4H-SiC, C-site Cl next to N at an interstitial site, 4H polytype, charge -1, Cs symmetry, atom: the defect's N, with 3 Si and 1 Cl as neighbours | DFT-r2SCAN (remark: further local modes may be missing) | Einstein frequency along the stiffest axis (all other atoms fixed) 730 cm^-1 | middle principal Einstein frequency of the atom with the rest of the lattice held fixed 674 cm^-1 | single-atom vibrational frequency in the softest direction with all other atoms frozen 609 cm^-1
β-Si3N4 [P63/m], C on Si's site next to P on Si's site, charge -1, C1 symmetry, atom: the defect's P, with 4 N as neighbours | DFT-r2SCAN | Einstein frequency along the stiffest axis (all other atoms fixed) 776 cm^-1 | middle principal Einstein frequency of the atom with the rest of the lattice held fixed 578 cm^-1 | single-atom vibrational frequency in the softest direction with all other atoms frozen 568 cm^-1
diamond cubic Si [Fd-3m, cubic], substitutional Al impurity next to O at an interstitial site, charge +1, C2v symmetry, atom: the defect's Al, with 1 O and 4 Si as neighbours | DFT-r2SCAN | Einstein frequency along the stiffest axis (all other atoms fixed) 439 cm^-1 | middle principal Einstein frequency of the atom with the rest of the lattice held fixed 421 cm^-1 | single-atom vibrational frequency in the softest direction with all other atoms frozen 115 cm^-1
α-quartz SiO2 [P3221, trigonal], F at an interstitial site, charge 0, C1 symmetry, atom: the defect's F, with 1 Si as neighbours | DFT-r2SCAN | Einstein frequency along the stiffest axis (all other atoms fixed) 635 cm^-1 | middle principal Einstein frequency of the atom with the rest of the lattice held fixed 290 cm^-1 | single-atom vibrational frequency in the softest direction with all other atoms frozen 280 cm^-1